DFT results

According to SevenNet-0 (machine-learned potential), BaIn2O4 (#11) has a ΔEf of -1.94 eV per atom. At the r2SCAN level, Cd2InTaO6 (#146) shows a density ρ of 8.153 g/cm³, a ⟨dNN⟩ of 2.050 Å, a lattice constant a of 5.538 Å, a c lattice constant of 14.18 Å and a first-shell ⟨d⟩ at the Cd site of 2.300 Å. According to r2SCAN, HfZr4C4O (I4/mmm) has a density ρ of 7.882 g/cm³, a ⟨dNN⟩ of 2.270 Å, a lattice constant a of 3.307 Å, a c lattice constant of 23.41 Å and a mean distance between the oxygen site and the 6 closest atoms of 2.362 Å. At the HSE06 level, neptunium trihydride (NpH3) (#164) (+2.4% (0001) biaxial strain) shows a density of states within about 0.4 eV of the Fermi energy of 0.228 states/eV per atom.